Simulation summary

Formula	Symmetry	Case	Functional	Result
Zn₀.₁₂₅Mg₀.₈₇₅TiO₃	No. 148	random solid solution	r2SCAN	mean nearest neighbour distances (Zn–O) 2.12 Å; mean nearest neighbour distances (Mg–O) 2.10 Å
HfSe₁.₅S₁.₅	No. 11	random solid solution	r2SCAN+rVV10	mean nearest neighbour distances (Hf–Se) 2.75 Å; mean nearest neighbour distances (Hf–S) 2.68 Å; mean nearest neighbour distances (Se–Se) 2.35 Å; mean nearest neighbour distances (Se–S) 2.23 Å; mean nearest neighbour distances (S–S) 2.08 Å
Hf0.35Zr0.65Se3	P21/m	random alloy	r2SCAN+rVV10	mean nearest neighbour distances (Hf–Se) 2.76 Å; mean nearest neighbour distances (Zr–Se) 2.78 Å
InP₀.₈₈₉As₀.₁₁₁	No. 216	random solid solution	r2SCAN+rVV10	mean nearest neighbour distances (In–P) 2.55 Å; mean nearest neighbour distances (In–As) 2.61 Å
Pt₀.₇₅Mo₀.₂₅Se₂	No. 164	random solid solution	r2SCAN+rVV10	mean nearest neighbour distances (Pt–Se) 2.51 Å; mean nearest neighbour distances (Mo–Se) 2.58 Å
CuGaTe₁.₇₉₂S₀.₂₀₈	No. 122	random solid solution	r2SCAN+rVV10	mean nearest neighbour distances (Cu–Te) 2.56 Å; mean nearest neighbour distances (Cu–S) 2.30 Å; mean nearest neighbour distances (Ga–Te) 2.63 Å; mean nearest neighbour distances (Ga–S) 2.37 Å
Ta₀.₂₅Zr₀.₇₅Ir₃	No. 221	random solid solution	r2SCAN	mean nearest neighbour distances (Ta–Ir) 2.76 Å; mean nearest neighbour distances (Zr–Ir) 2.80 Å
SrRuAsO₆	No. 162	random solid solution	r2SCAN	mean nearest neighbour distances (Ru–O) 1.94 Å; mean nearest neighbour distances (As–O) 1.84 Å
Pb₀.₆₃₃Hg₀.₃₆₇Te	No. 225	random solid solution	r2SCAN+rVV10	mean nearest neighbour distances (Pb–Te) 3.25 Å; mean nearest neighbour distances (Hg–Te) 3.17 Å
LaAuGe₀.₂₅Sn₀.₇₅	No. 186	random solid solution	r2SCAN	mean nearest neighbour distances (Au–Ge) 2.67 Å; mean nearest neighbour distances (Au–Sn) 2.79 Å
Sr₀.₅Ba₀.₅Gd₂O₄	No. 62	random solid solution	r2SCAN	mean nearest neighbour distances (Sr–O) 2.74 Å; mean nearest neighbour distances (Ba–O) 2.81 Å
CdSe₀.₆₂₉S₀.₃₇₁	No. 216	random solid solution	r2SCAN+rVV10	mean nearest neighbour distances (Cd–Se) 2.64 Å; mean nearest neighbour distances (Cd–S) 2.54 Å
CdTe0.886S0.114	F-43m	random alloy	r2SCAN+rVV10	mean nearest neighbour distances (Cd–Te) 2.82 Å; mean nearest neighbour distances (Cd–S) 2.58 Å
Ba2Sn0.389Zr0.611O4	I4/mmm	random alloy	r2SCAN	mean nearest neighbour distances (Sn–O) 2.08 Å; mean nearest neighbour distances (Zr–O) 2.10 Å
Sc₁.₉₃₈Al₀.₀₆₂Te₃	No. 70	random solid solution	r2SCAN+rVV10	mean nearest neighbour distances (Sc–Te) 2.92 Å; mean nearest neighbour distances (Al–Te) 2.83 Å
In₀.₁₀₈Ga₀.₈₉₂P	No. 216	random solid solution	r2SCAN+rVV10	mean nearest neighbour distances (In–P) 2.51 Å; mean nearest neighbour distances (Ga–P) 2.36 Å
Al₀.₇₅Hf₀.₂₅B₂	No. 191	random solid solution	r2SCAN	mean nearest neighbour distances (Al–B) 2.42 Å; mean nearest neighbour distances (Hf–B) 2.47 Å
Ge₀.₈₉₃Sn₀.₁₀₇S	No. 62	random solid solution	r2SCAN+rVV10	mean nearest neighbour distances (Ge–S) 2.43 Å; mean nearest neighbour distances (Sn–S) 2.63 Å
Ge₀.₆₂₅Pd₀.₃₇₅S	No. 225	random solid solution	r2SCAN+rVV10	mean nearest neighbour distances (Ge–S) 2.59 Å; mean nearest neighbour distances (Pd–S) 2.56 Å
Ni₀.₃₃₃Cu₀.₆₆₇Nb₂O₆	No. 60	random solid solution	r2SCAN+U	mean nearest neighbour distances (Ni–O) 2.07 Å; mean nearest neighbour distances (Cu–O) 2.08 Å
BaMo0.25Zr0.75O3	Pm-3m	random alloy	r2SCAN+U	mean nearest neighbour distances (Mo–O) 2.06 Å; mean nearest neighbour distances (Zr–O) 2.10 Å
Ba₂Mn₀.₂₅Zn₀.₇₅ReO₆	No. 225	random solid solution	r2SCAN+U	mean nearest neighbour distances (Mn–O) 2.16 Å; mean nearest neighbour distances (Zn–O) 2.13 Å
Cu₀.₉Ag₀.₁GaTe₂	No. 122	random solid solution	r2SCAN+rVV10	mean nearest neighbour distances (Cu–Te) 2.56 Å; mean nearest neighbour distances (Ag–Te) 2.72 Å
Zn₀.₈₇₅Cr₀.₁₂₅O	No. 186	random solid solution	r2SCAN	mean nearest neighbour distances (Zn–O) 1.98 Å; mean nearest neighbour distances (Cr–O) 2.04 Å
Gd₂Ti₁.₅Sn₀.₅O₇	No. 227	random solid solution	r2SCAN	mean nearest neighbour distances (Ti–O) 1.97 Å; mean nearest neighbour distances (Sn–O) 2.05 Å
GdV₀.₁₂₅Al₀.₈₇₅O₃	No. 62	random solid solution	r2SCAN+U	mean nearest neighbour distances (V–O) 1.99 Å; mean nearest neighbour distances (Al–O) 1.91 Å
V₀.₇₅Mo₀.₂₅	No. 229	random solid solution	r2SCAN	mean nearest neighbour distances (V–V) 2.61 Å; mean nearest neighbour distances (V–Mo) 2.62 Å; mean nearest neighbour distances (Mo–Mo) 2.65 Å
Si₀.₁₀₉Ge₀.₈₉₁	No. 227	random solid solution	r2SCAN	mean nearest neighbour distances (Si–Si) 2.38 Å; mean nearest neighbour distances (Si–Ge) 2.41 Å; mean nearest neighbour distances (Ge–Ge) 2.45 Å
InSb₀.₉₃₃N₀.₀₆₇	No. 216	random solid solution	r2SCAN+rVV10	mean nearest neighbour distances (In–Sb) 2.82 Å; mean nearest neighbour distances (In–N) 2.26 Å
Ca₂Ge₀.₆₂₅Si₀.₃₇₅O₄	No. 62	random solid solution	r2SCAN	mean nearest neighbour distances (Ge–O) 1.77 Å; mean nearest neighbour distances (Si–O) 1.65 Å
Ni₁.₅Cu₁.₅Pt	No. 221	random solid solution	r2SCAN	mean nearest neighbour distances (Ni–Ni) 2.57 Å; mean nearest neighbour distances (Ni–Cu) 2.60 Å; mean nearest neighbour distances (Ni–Pt) 2.58 Å; mean nearest neighbour distances (Cu–Cu) 2.59 Å; mean nearest neighbour distances (Cu–Pt) 2.59 Å
BeTe₀.₁₀₈Se₀.₈₉₂	No. 216	random solid solution	r2SCAN	mean nearest neighbour distances (Be–Te) 2.39 Å; mean nearest neighbour distances (Be–Se) 2.24 Å